DFT results

RhCl(CO)2 adsorbed on Si-terminated MnP-type RhSi(011) (axes b < a < c) precovered with 20.2 Rh per nm², 1.58 nm² cell
functional: optB88-vdW//rev-vdW-DF2
remark: the same calculation in rev-vdW-DF2 missed its lab check on clean surfaces; the surface itself rearranges; an adsorbed state may be short-lived; it may split as it lands
adsorption energy (negative values indicate binding): -4.86 eV

atomic O on O-precovered Ir(211) (9.1 O/nm²), 1.09 nm² cell
functional: r²SCAN+rVV10//rev-vdW-DF2
remark: the same calculation in rev-vdW-DF2 missed its lab check on clean surfaces; the layer rearranges into a higher form than its reference, and a lower one may exist; the layer has a lower arrangement that the search missed; the search may have missed a lower arrangement of the layer
formation energy (reference species: H2O(g), H2(g)): 1.21 eV
E_ads − E_ads(clean surface), positive if weaker: 1.43 eV

zinc-blende GaP (F-43m), As on Ga's site, in its lowest form at each charge
functional: r²SCAN
remark: not checked against measurements
one third of the trace of the isotropic elastic dipole tensor, Tr(P)/3, in the +1 charge state with the Fermi energy at the valence-band edge (positive if the defect expands the lattice): 3.7 eV

O-vacancy defect with NH added, near the a-HfO2/a-In2O3 heterointerface, 1.3 Å into the amorphous In2O3 from interface 1
functional: r²SCAN
remark: one site in one model; the passivant doesn't stay bonded at the defect; the defect moves or rebonds away from this site; its depth differs with its charge; this method missed its lab check
O–H separation at charge state +6: 0.996 Å
harmonic O-H stretch wavenumber, charge state +6: 3065 cm-1
anharmonic O-H stretch wavenumber, charge state +6: 2648 cm-1
harmonic O–deuterium stretch wavenumber, q = +6: 2231 cm-1
O-D stretch frequency including anharmonicity, defect charge +6: 2017 cm-1

bare rutile GeO2(110), ordered monolayer of C6H6O (R-OH → RO* + H*, R = phenyl, H* on a surface anion), 2.8 molecules per nm², 1 per cell
functional: BEEF-vdW on rev-vdW-DF2 geometries
remark: not checked against measurements; sensitive to the slab's thickness
monolayer formation energy per molecule from the uncoated substrate and the vapor (negative values favorable): -1.25 eV

non-crystalline In-Ga oxide of metal composition In:Ga = 3:1, Ga atom (bonded to 4 O at 1.82 to 1.89 Å), defect-free, quenched sample 8
functional: r²SCAN
remark: such values missed their lab check; a learned potential made the glass
⁷¹Ga QCC (C_Q): -21.0 MHz
ηQ: 0.71

orthorhombic HfO2 (hafnium oxide) (Pca21), point defect C_O, charge +3, at a 4-fold site of O, C1 symmetry, local vibrational mode: the highest of 2
functional: PBEsol at r²SCAN's lattice
remark: its lab check passed, but had no case like this
harmonic vibrational frequency: 1041 cm-1

Ru in place of Si at the coincidence-lattice heterointerface of C54 TiSi2(001) and Si-terminated 3C-SiC(111), substituting for Si 3.2 Å from the interface plane, one solute atom per 0.59 nm², matched at 3:7 surface cells, rotated by 10.7°, SiC strained by 1.6% and 1%, with a the shortest axis and c the longest
functional: r²SCAN
remark: not checked against measurements; an idealized interface, with no sites tried inside the SiC
E_seg relative to a substitutional site in bulk TiSi2 (negative if bound): -1.61 eV